At the RPBE//rev-vdW-DF2 level, the bond scission of adsorbed Ni(CH3)Cl that gives NiCl* and CH3* on the Al-terminated (10-11) surface of Ni2Al3 (remark: the saddle has no imaginary mode on a rigid slab) shows a forward activation barrier from the adsorbed reactant of 0.22 eV.
According to r2SCAN+rVV10//rev-vdW-DF2, the reaction AlH3(N(CH3)3)* → AlH3* + N(CH3)3* on Mo(110) precovered with 2.3 acac per nm² (1.75 nm² cell, acac: acetylacetonate) (remark: the same calculation in rev-vdW-DF2 missed its lab check on clean surfaces' barriers; it may split as it lands; the layer has a lower arrangement that the search missed; only an estimate, as no saddle converged) has a forward activation barrier from the adsorbed reactant of 1.57 eV.